Simulation summary

Task: estimate the SCAN result for BaAgBiSe3 (P21/m, #11).
Answer: computed widest gap near the Fermi level 1.006 eV and computed gap between filled and empty levels 1.006 eV

Q: What does vdW-DF-cx give for Sc3Ru2Ni(110) (P4/mmm, #123) (4.5 Å thick layer) (remark: doubtful: it includes the strain energy of another functional's geometry)?
A: The surface energy is 2.03 J/m2.

Task: estimate the PBEsol+SOC result for the (100) surface of NdZnAsO (P4/nmm) (4.0 Å film).
Answer: surface energy 0.82 J/m2

Task: estimate the DFT (r2SCAN) result for a neutral C interstitial in Ba4CaSn3O12 (Im-3m) (40-atom cell, from the pure elements).
Answer: formation energy -5.22 eV

Q: What does DFT (r2SCAN) give for Hf3Si3N8 (C2)?
A: The lattice constant a is 9.278 Å, the lattice constant b is 7.335 Å and the lattice constant c is 6.596 Å.

Q: What does DFT (PBEsol) give for a (10-10) film of Ba2YS3 (about 14 Å thick (on the ordered crystal's own axes), with Ca for the outermost Ba)?
A: The work function is 3.29 eV.

Task: estimate the DFT (r2SCAN) result for ordered In0.6Ga0.4As0.6Sb0.4(100) (Imm2, #44) (8.6 Å thick layer).
Answer: surface energy 0.47 J/m2

Task: estimate the PBEsol+DMFT result for Na2Fe2OSe2(100) (I4/mmm, #139) (4.0 Å thick layer).
Answer: computed band gap 0.00 eV

Q: What does DFT (r2SCAN) give for Sn6AsTe3S2(010) (C2/m, #12) (12.7 Å thick layer)?
A: The density of states within about 0.2 eV of the Fermi level is 0.286 states/eV per atom.

Q: What does DFT (r2SCAN) give for a Te-on-Li substitution in rhombohedral lithium niobate (R3c, #161) (1 out of 8) (remark: doubtful: the moment doesn't fit the electron count, so bands are partly filled on this k-mesh)?
A: The net spin moment of the cell is 2.336 μB and the largest spin moment on one atom is 0.342 μB.

Task: estimate the AM05 result for BaMgSnAs2 (Cc, #9).
Answer: density of states within about 0.4 eV of the Fermi level 0.123 states/eV per atom

Q: What does hybrid DFT (HSE06) give for an In-on-Zn substitution (next to 1 Se and 3 Te) in ordered ZnSe0.5Te0.5 (P3m1, #156) (1 out of 18) (remark: doubtful: it includes the strain energy of another functional's geometry)?
A: The substitution energy is 1.78 eV.

Q: What does DFT (PBEsol) give for V4Ru4Ni5(100) (I4/m, #87) (13.8 Å thick layer)?
A: The work function is 4.32 eV.

Q: What does hybrid DFT (HSE06) give for an Al-on-Co substitution in HfCoSi (Pnma, #62) (12.5% Al-doped)?
A: The density of states within about 0.4 eV of the Fermi level is 0.361 states/eV per atom.

Task: estimate the DFT (LDA) result for WPd2(100) (Immm, #71) (5.5 Å thick layer) (remark: doubtful: it includes the strain energy of another functional's geometry).
Answer: surface energy 2.74 J/m2

Task: estimate the hybrid DFT (HSE06) result for Ag4Cu3Al(11-20) (R3m, #160) (5.6 Å thick layer).
Answer: computed band gap 0.00 eV